Compound, Space group, Case, Method, Result
Ba2 Bi1 Nb1 O6, R-3, under biaxial strain of +2% in the (0001) plane, r2SCAN+D3(BJ)-ATM, lowest optical phonon at the zone centre (negative if imaginary) -80.45 cm⁻¹; mean electronic relative permittivity 5.511; long-wavelength refractive index (mean over directions) 2.348; birefringence (extraordinary less ordinary index) -0.035
Co1 Fe2 Ni2 Pt1, P4mm, under biaxial strain of -2.4% in the (110) plane, PBEsol+DMFT, largest lasting moment of a d shell in the paramagnet 2.454 μB; largest instantaneous moment of a d shell 2.718 μB
Nb1 Pd2, I4/mmm, -, DFT (PBEsol), formation energy -0.4 eV per atom
As1 Mo1, P4/nmm, -, N12, "resistivity times mean free path, ρλ (in the basal plane) 8.690 10⁻¹⁶ Ω m²; resistivity times mean free path, ρλ (along c) 11.68 10⁻¹⁶ Ω m²"